| compound | symmetry | system | theory | remark | result |
|---|---|---|---|---|---|
| SnGe₂SiO₈ | Cmmm | - | r2SCAN | - | longest Ge–X distance (X = first-shell neighbor) 1.910 Å |
| Ti₂Hf₄SiGe₃ | Amm2 | +2.4% strain applied along the [100] axis | r2SCAN | - | longest Ge–X distance (X = first-shell neighbor) 2.862 Å; average transverse strain -0.640 % |
| Ta₂TiGe₆ | C222 | +1.6% strain applied along the [001] axis | r2SCAN | - | longest Ge–X distance (X = first-shell neighbor) 2.897 Å; average transverse strain -0.300 % |
| anticotunnite magnesium germanide | - | -0.8% (001) biaxial strain | r2SCAN | - | longest Ge–X distance (X = first-shell neighbor) 3.076 Å; relative change in the (001) interplanar spacing 0.337 % |
| ZrPtGe | Pnma | -0.5% biaxial strain in the (001) plane | r2SCAN | - | longest Ge–X distance (X = first-shell neighbor) 2.888 Å; relative change in the (001) interplanar spacing 0.382 % |
| IrGe | Pnma | pressure: 9 GPa | r2SCAN | - | longest Ge–X distance (X = first-shell neighbor) 2.554 Å; (V − V0)/V0 -4.633 % |
| Ir₄Zr₄Si₃Ge | Pm | -4.5% strain applied along the [100] axis | r2SCAN | - | longest Ge–X distance (X = first-shell neighbor) 2.828 Å; average transverse strain 1.332 % |
| Sr2Ge3Se8 | C2/m | at 2 GPa | r2SCAN | - | longest Ge–X distance (X = first-shell neighbor) 2.653 Å; (V − V0)/V0 -3.976 % |
| Ni₇CoSi₂Ge₂ | Pm | pressure: 15 GPa | r2SCAN | - | longest Ge–X distance (X = first-shell neighbor) 2.623 Å; (V − V0)/V0 -6.357 % |
| Si₂GeSn | Pmm2 | +4.5% (001) biaxial strain | r2SCAN | - | longest Ge–X distance (X = first-shell neighbor) 2.637 Å; relative change in the (001) interplanar spacing -3.594 % |
| Ni₂Co₂Ti₃ZrGe₄ | Pm | pressure: 6 GPa | r2SCAN | - | longest Ge–X distance (X = first-shell neighbor) 2.728 Å; (V − V0)/V0 -3.221 % |
| Ge₆Se₅Te | C2/m | - | r2SCAN | doubtful | longest Ge–X distance (X = first-shell neighbor) 3.260 Å |